Task: estimate the GGA-PBEsol result for the (110) surface of Ba2Se3 in I41md (8.6 Å film).
Answer: electron affinity χ 3.06 eV

Q: What does r²SCAN give for a sheet of Si2Se in Cmcm, no. 63 (2 layers thick)?
A: The electron affinity χ is 4.64 eV.